Within HSE06, the N_C–Vac_Si center in zincblende SiC (3C polytype, charge -1, spin 1, about C3v symmetry, nucleus: C with 4 Si at 1.88 to 1.91 Å, 2.97 Å from the atom with the most spin, mean of 6 alike) is found to have an isotropic ¹³C hyperfine coupling a of 6.77 MHz, an axial ¹³C hyperfine coupling b (A∥ = a + 2b) of 1.68 MHz, a net spin on the atom (in its Voronoi cell) of 0.030 electrons, a net s spin on the atom (in its PAW sphere) of 0.002 electrons and a net p spin on the atom (in its PAW sphere) of 0.017 electrons.

Li on C's site in C in Fd-3m (charge -1, spin 1, about Cs symmetry, nucleus: C with 4 C at 1.53 to 1.55 Å, 2.38 Å from the atom with the most spin, mean of 4 alike) was studied in r2SCAN on HSE06 geometries (remark: in a test radical the isotropic part was over 25% off the all-electron value), where its isotropic ¹³C hyperfine coupling a equals 15.3 MHz and its axial ¹³C hyperfine coupling b (A∥ = a + 2b) equals 2.50 MHz.